Calculated properties

compound, space group, theory, remark, heat of formation [eV per atom]
Y2Au2Te (yttrium gold telluride), P-6m2, r2SCAN, -, -1.07
Ta-Nb-Au compound Ta3NbAu, Cm, MACE-MPA-0 (machine-learned potential), -, 0.00
Ni-Cu-Al compound NiCuAl2, Fm-3m, rSCAN, -, -0.46
ordered In0.25Ga0.75P0.75Sb0.25, P3m1, PBEsol, -, -0.22
Zr2InS4, P2/m, PBEsol, -, -1.38
Pd-In compound Pd5In, R32, LDA, doubtful: it includes the strain energy of another functional's geometry, -0.28
BeAg2SiO4, I-4, PBEsol, -, -1.76
Ca-Mg-Al compound CaMg2Al2, I4/mmm, LDA, -, -0.12